First-principles data

Formula	System	Method	Remark	Result
GaN	fluorine in an interstitial position next to gallium-site boron ($\mathrm{F_{i}}$–$\mathrm{B_{Ga}}$), charge 0, C1 but nearly Cs symmetry, local vibrational mode: the 7th highest of 7, in a phonon gap	r2SCAN	its lab check passed, but had no case like this	vibrational frequency in the harmonic approximation 374 cm^-1; harmonic local-mode frequency with boron-10 substituted for the defect's boron-11 atom 375 cm^-1; harmonic LVM frequency for ¹⁵N instead of ¹⁴N at one nitrogen located 2.00 Å from the defect fluorine 370 cm^-1
pristine IrO$_{2}$(110) surface	etch step *OH + *OH → *O + H2O(g) (H2O forming from OH and a neighbouring OH; once the site has reacted with 2 HBr), 1.20 nm² cell	r2SCAN+rVV10	not checked against measurements; a better way to the gas may need less; a structure isn't fully relaxed	E$_{des}$(product) 2.31 eV